First-principles data

compound, system, functional, remark, C_Q(¹⁷O) [MHz], EFG asymmetry parameter η
amorphous InGaZnO4 of low density (4.75 g/cm³), "O atom (bonded to 1 In and 2 Ga; 2.72 Å from the defect) at an O vacancy (charge 0; the missing O was bonded to 2 In and 1 Ga; nearest metals Ga at 1.6 Å, In at 1.8 Å, In at 2.4 Å, Ga at 3.4 Å and In at 3.6 Å)", r2SCAN, such values missed their lab check; a learned potential made the glass, 5.85, 0.53